{"compound": "α-quartz silicon dioxide", "system": "Nb incorporated on the Si sublattice (Nb_Si), spin magnetic moments of 2 and 1 μB in charge states -1 and -2, respectively", "method": "DD-r2SCAN", "remark": "one vibration describes it poorly; from an extrapolated curve; such values missed their lab check", "Huang–Rhys S of the final charge state -2 after a vertical transition at the geometry of charge state -1": 90}